With r2SCAN, we obtain for tungsten at the hafnium position neighboring lanthanum at the zirconium position (WHf–LaZr) in HfZrO4 (No. 7) (polar orthorhombic, layer-by-layer Hf/Zr ordering on (001), defect charge +1) (remark: such values missed their lab check) an initial-state O 1s core-level shift ΔE_B with respect to the perfect crystal for the atom at 0.9 Å from the defect centre of 0.81 eV, an initial-state O 1s core-level shift ΔE_B with respect to the perfect crystal for the atom at 2.1 Å from the defect centre of 1.53 eV, an initial-state O 1s core-level shift ΔE_B with respect to the perfect crystal for the atom at 2.2 Å from the defect centre of -0.08 eV, an initial-state O 1s core-level shift ΔE_B with respect to the perfect crystal for the atom at 2.6 Å from the defect centre of 0.73 eV, an initial-state O 1s core-level shift ΔE_B with respect to the perfect crystal for the atom at 2.7 Å from the defect centre of 0.73 eV and an initial-state O 1s core-level shift ΔE_B with respect to the perfect crystal for the atom at 2.9 Å from the defect centre of -0.02 eV.

Calculations on Ir on Ru's site in RuTi (Pm-3m) with r2SCAN yield a q_Bader(Ir) of -1.91 e, a magnetic moment on the Ir atom of 0 Bohr magnetons, a relaxation volume of 0.4 Å^3, a d_min(Ir-Ti) of 2.68 Å and a d_min(Ir-Ru) of 3.06 Å.

With DD-PBE0 on HSE06 geometries, we obtain for silicon at the zirconium position neighboring silicon at the zirconium position (SiZr–SiZr) in monoclinic ZrO2 (No. 14) (charge -1, spin 1/2, about C1 symmetry, nucleus: Zr with 7 O at 2.03 to 2.31 Å, 5.79 Å from the atom with the most spin) (remark: this charge is never the stable one) a Voronoi spin population of the atom of 0.012 electrons.

With ωB97M-V//r²SCAN+rVV10, we obtain for the reaction Sn* + F* + H2O(g) → Sn(OH)* + HF(g) at a top Sn atom (originally bonded to 6 F) on (001)-oriented SnF4 surface (1.65 nm^2 surface supercell) (remark: not checked against measurements) a ligand-uptake reaction energy of 0.00 eV.

Calculations on an ordered monolayer of the sulfonic acid C8H18O3S (R-SO3H → RSO3* + ½ H2, R = octyl) on bare Ag(111) surface (4.63 × 10¹⁴ molecules/cm², 1 per cell) with r²SCAN+rVV10 on rev-vdW-DF2 geometries (remark: not checked against measurements) yield a SAM formation energy per molecule vs the unfunctionalized surface and gas-phase precursor (negative if exothermic) of -1.74 eV and a work function of the bare surface of 4.53 eV.

Calculations on Zn_2 on F-terminated TiN(111), F filling every site of the next N layer (lowest-energy geometry found, no chemical reaction with the support) with RPBE (remark: the same calculation in r2SCAN+rVV10 missed its lab check; an idealized termination) yield a per-atom dissociation energy of the supported cluster into isolated adatoms of -0.01 eV, a ΔE for detaching one adatom to infinite separation on the surface of -0.01 eV, a formation energy per atom relative to the bulk metal of 0.72 eV and a mean adsorption energy per atom relative to free atoms (positive = exothermic) of 0.02 eV.

Calculations on an additional germanium atom in an amorphous SiBCN matrix containing 8% hydrogen (Fermi level at the middle of the band gap) with r2SCAN (remark: not checked against measurements; the glass is a bond-switching model; no lower charge was tried; the guest binds to a flaw of the glass in some cells) yield an energetically favoured charge state of 0.00 e.

With HSE06 on r²SCAN geometries, we obtain for Ga on P's site at the P core of the 90° Shockley partial in InP (F-43m) (Burgers vector 1/6⟨112⟩, line along ⟨110⟩, glide plane (111), core structure: glide set, with the double-period reconstruction, one defect per 16.7 Å of line) (remark: not checked against measurements) a charge transition level ε(-1/-2) in the bulk, relative to the VBM of 1.09 eV.